An atomically thin sheet of ordered Sn0.75Ge0.25TeSe was studied in PBEsol, where its DOS near EF (about ±0.4 eV) equals 0.447 states/eV per atom.
Within optB88-vdW, a neutral Ta antisite on the Al site (Ta_Al) (site 1 of 6) in ordered TiTa0.5Nb0.5Al6 (#47) (32 atoms/cell) is found to have a DOS near EF (about ±0.4 eV) of 0.328 states/eV per atom.
Within r2SCAN+SOC, a Pt substitutional on Cu (Pt_Cu) in Heusler InCu2La (site fraction 1/16) is found to have a DOS near EF (about ±0.4 eV) of 0.433 states/eV per atom.
Within vdW-DF-cx, a Sc substitutional on Y (Sc_Y) in Cu4AuY (#216) (site fraction 1/4) is found to have a DOS near EF (about ±0.4 eV) of 0.491 states/eV per atom.
Within PBE+D3(BJ), WTaS2Se2 (#187) is found to have a DOS near EF (about ±0.4 eV) of 0.383 states/eV per atom.
NbTa4HfC6 (#10) was studied in vdW-DF, where its DOS near EF (about ±0.4 eV) equals 0.304 states/eV per atom.
C substituting for P in In3P2As (P-3m1) (1 in 8) was studied in LDA, where its DOS near EF (about ±0.4 eV) equals 0.471 states/eV per atom.
AgPtSr2As2 (#187) was studied in PBE (remark: doubtful), where its DOS near EF (about ±0.4 eV) equals 0.351 states/eV per atom.
Within PBE, IrTiSi2 (#11) is found to have a DOS near EF (about ±0.4 eV) of 0.542 states/eV per atom.
A C substitutional on B (C_B) in dicobalt boride (#140) (x_C = 12.5%) was studied in PBE, where its DOS near EF (about ±0.4 eV) equals 1.035 states/eV per atom, its DOS spin polarization near EF equals -51.14 %, its cell spin magnetic moment equals 16.27 μ_B and its highest spin magnetic moment among all atomic sites equals 1.081 μ_B.
Within r2SCAN, neutral H at an interstitial site (H_i) in TaTiSr2O6 (#123) (30 atoms/cell) is found to have a DOS near EF (about ±0.4 eV) of 0.211 states/eV per atom.
A neutral vacant Hf site (Va_Hf) (site 1 of 3) in Hf3Se5Te (#156) (36 atoms/cell) was studied in PBE, where its DOS near EF (about ±0.4 eV) equals 0.203 states/eV per atom.
Within PBEsol, a neutral vacant Ta site (Va_Ta) in VNb2TaC3 (#160) (28 atoms/cell) is found to have a DOS near EF (about ±0.4 eV) of 0.523 states/eV per atom.
A neutral vacant Ge site (Va_Ge) (next to 3 Pd and 6 Ti) in PdTiGe (#157) (27 atoms/cell) was studied in PBE, where its DOS near EF (about ±0.4 eV) equals 0.708 states/eV per atom.
GaInBAs3 (#156) was studied in PBE, where its DOS near EF (about ±0.4 eV) equals 0.069 states/eV per atom.
Within PBEsol, Zr4CN3 (#47) is found to have a DOS near EF (about ±0.4 eV) of 0.317 states/eV per atom.